DFT results

Crystal  Symmetry  System  Method  Remark  Result
Mg2Al4Si5O18  Cccm  (110) surface, ending in half a plane of Al2Si2 over 4 O, from the bulk band edges  r²SCAN  -  electron affinity 1.85 eV
(110) BaIrP surface  P2₁3  Ba-terminated, with BaIrP beneath  r²SCAN  -  surface energy 0.92 J/m²
Ag₂BeGeS₄  I4̄  substitutional iron on the germanium site (Fe_Ge)  r2SCAN with HSE06 band edges  further charges may be stable  zero phonon line (electron capture at charge 0) 1.78 eV; relaxation energy (electron capture at charge 0) 0.13 eV; emission peak if radiative (electron capture at charge 0) 1.65 eV; emission width at 300 K (electron capture at charge 0) 0.19 eV
(001) BaMn₂Si₂O₇ surface  C2/c  MnO-terminated, with O beneath  r2SCAN+U  -  calculated gap at face 2.61 eV